We ran DFT (PBE) on AuIn in #221 (remark: doubtful) and found that its ⟨vF⟩ is 10.11 10⁵ m/s.